Relaxed structures from a DFT study of CoCp(CO)2 adsorbed on Ru(0001), with a quarter layer of O in hcp hollows (2×2)

They can include metastable forms and reference structures, such as a clean host or a free molecule. Learned potentials proposed many of the starting structures, and made any amorphous part.

A slab (C7CoH5O6Ru64), relaxed in r2SCAN+rVV10 with the first 32 atoms held:
83
Lattice="10.788 0 0 -5.394 9.3427 0 0 0 28" pbc="T T F"
Ru 0 1.557 5
Ru 2.697 1.557 5
Ru 5.394 1.557 5
Ru 8.091 1.557 5
Ru -1.349 3.893 5
Ru 1.349 3.893 5
Ru 4.045 3.893 5
Ru 6.743 3.893 5
Ru -2.697 6.229 5
Ru 0 6.229 5
Ru 2.697 6.229 5
Ru 5.394 6.229 5
Ru -4.045 8.564 5
Ru -1.349 8.564 5
Ru 1.349 8.564 5
Ru 4.045 8.564 5
Ru 1.349 0.779 7.126
Ru 4.045 0.779 7.126
Ru 6.743 0.779 7.126
Ru 9.44 0.779 7.126
Ru 0 3.114 7.126
Ru 2.697 3.114 7.126
Ru 5.394 3.114 7.126
Ru 8.091 3.114 7.126
Ru -1.349 5.45 7.126
Ru 1.349 5.45 7.126
Ru 4.045 5.45 7.126
Ru 6.743 5.45 7.126
Ru -2.697 7.786 7.126
Ru 0 7.786 7.126
Ru 2.697 7.786 7.126
Ru 5.394 7.786 7.126
Ru 0.004 1.558 9.213
Ru 5.4 1.559 9.213
Ru -2.694 6.245 9.246
Ru 2.704 6.221 9.21
Ru 2.703 1.51 9.267
Ru 8.095 1.526 9.255
Ru -1.316 3.901 9.257
Ru 1.33 3.903 9.265
Ru 4.067 3.902 9.268
Ru 6.715 3.906 9.256
Ru 0.006 6.194 9.26
Ru 5.397 6.197 9.263
Ru -4.002 8.578 9.264
Ru -1.389 8.585 9.261
Ru 1.377 8.572 9.259
Ru 4.02 8.575 9.258
Ru 8.091 3.113 11.248
Ru 6.842 0.742 11.337
Ru 9.343 0.743 11.335
Ru 2.697 3.097 11.271
Ru 0.003 3.201 11.347
Ru 5.392 3.204 11.348
Ru 6.673 5.373 11.35
Ru 0.033 7.763 11.279
Ru 5.362 7.768 11.281
Ru 2.697 7.868 11.339
Ru 1.382 0.785 11.442
Ru 4.016 0.786 11.434
Ru -1.272 5.369 11.351
Ru 1.279 5.393 11.353
Ru 4.122 5.392 11.356
Ru -2.699 7.785 11.56
O -0.138 1.623 12.521
O 5.527 1.625 12.521
O 2.702 6.227 12.487
O -2.691 6 12.57
C -1.232 8.543 12.874
C -4.147 8.561 12.893
O -0.248 8.01 13.415
O 5.645 8.038 13.418
Co 2.716 0.167 13.595
H 3.44 2.856 14.197
C 3.117 1.927 14.646
H 0.887 2.07 14.606
C 1.775 1.523 14.882
H 5.044 0.853 14.972
C 3.972 0.874 15.081
C 1.804 0.222 15.466
C -2.236 9.164 15.595
H -4.455 8.967 15.707
H -1.882 8.212 15.959

A slab (C7CoH5O6Ru64), relaxed in r2SCAN+rVV10 with the first 32 atoms held:
83
Lattice="10.788 0 0 -5.394 9.3427 0 0 0 28" pbc="T T F"
Ru 0 1.557 5
Ru 2.697 1.557 5
Ru 5.394 1.557 5
Ru 8.091 1.557 5
Ru -1.349 3.893 5
Ru 1.349 3.893 5
Ru 4.045 3.893 5
Ru 6.743 3.893 5
Ru -2.697 6.229 5
Ru 0 6.229 5
Ru 2.697 6.229 5
Ru 5.394 6.229 5
Ru -4.045 8.564 5
Ru -1.349 8.564 5
Ru 1.349 8.564 5
Ru 4.045 8.564 5
Ru 1.349 0.779 7.126
Ru 4.045 0.779 7.126
Ru 6.743 0.779 7.126
Ru 9.44 0.779 7.126
Ru 0 3.114 7.126
Ru 2.697 3.114 7.126
Ru 5.394 3.114 7.126
Ru 8.091 3.114 7.126
Ru -1.349 5.45 7.126
Ru 1.349 5.45 7.126
Ru 4.045 5.45 7.126
Ru 6.743 5.45 7.126
Ru -2.697 7.786 7.126
Ru 0 7.786 7.126
Ru 2.697 7.786 7.126
Ru 5.394 7.786 7.126
Ru 0.003 1.574 9.246
Ru 5.401 1.55 9.21
Ru -2.694 6.229 9.213
Ru 2.702 6.231 9.214
Ru 2.702 1.524 9.262
Ru 8.094 1.525 9.262
Ru -1.304 3.906 9.263
Ru 1.309 3.914 9.261
Ru 4.074 3.899 9.26
Ru 6.716 3.904 9.257
Ru 0.006 6.182 9.267
Ru 5.4 6.197 9.255
Ru -4.013 8.573 9.258
Ru -1.367 8.576 9.265
Ru 1.369 8.572 9.268
Ru 4.019 8.578 9.256
Ru 5.394 7.785 11.248
Ru 9.371 0.701 11.349
Ru 2.727 3.096 11.281
Ru 8.056 3.093 11.279
Ru 5.395 3.197 11.339
Ru 4.149 5.412 11.335
Ru 6.649 5.416 11.336
Ru 0.001 7.769 11.271
Ru -2.694 7.873 11.347
Ru 2.695 7.875 11.347
Ru 1.426 0.699 11.352
Ru 3.976 0.724 11.353
Ru 6.819 0.719 11.356
Ru -1.316 5.455 11.433
Ru 1.318 5.459 11.441
Ru -0.001 3.113 11.561
O 5.4 1.556 12.488
O -2.824 6.297 12.524
O 2.841 6.294 12.517
O 0.007 1.329 12.57
C -1.458 3.866 12.88
C 1.458 3.896 12.887
O 8.343 3.339 13.419
O 2.451 3.369 13.416
Co -0.014 4.838 13.595
H -0.704 7.536 14.194
C -0.396 6.602 14.644
H 1.836 6.715 14.615
C 0.94 6.18 14.886
H -2.339 5.554 14.96
C -1.267 5.561 15.075
C 0.89 4.88 15.472
C -0.47 4.497 15.593
H 1.745 4.271 15.716
H -0.839 3.55 15.955
